cubic SiGe(110)/cubic Bi$_2$Sn$_2$O$_7$(110) was studied in r2SCAN+rVV10, where its interfacial work of separation equals 1.43 J m-2, its d$_{min}$ (film–substrate) equals 1.64 Å and its interface dipole potential step ΔV equals 0.545 eV.